Simulation summary

crystal & space group & system & theory & result \\
\hline
hexagonal Mo2Ga2C & P63/mmc, hexagonal & +1.6% uniaxial strain along [0001], other dimensions held & DFT-r2SCAN & ⟨d_NN⟩ 2.275 Å; minimum distance from C to its nearest neighbors 2.122 Å; longest C bond length in the first coordination shell 2.122 Å \\
tetragonal AgCd2AlS4 & I-42m, tetragonal & - & DFT-r2SCAN & θ_D from the mean sound velocity 244.9 K \\
monoclinic Bi3SbV4O16 & P2, monoclinic & +1.6% biaxial strain in the (100) plane & DFT-r2SCAN & volume per atom 14 Å³ per atom \\
tetragonal PtNi6Au & P4/mmm, tetragonal & -0.75% biaxial strain in the (001) plane & DFT-PBEsol & a-axis lattice constant 3.593 Å; lattice parameter c 7.299 Å; mass density 13.11 g/cm³; ⟨d_NN⟩ 2.535 Å; minimum distance from Ni to its nearest neighbors 2.533 Å; longest Ni bond length in the first coordination shell 2.589 Å \\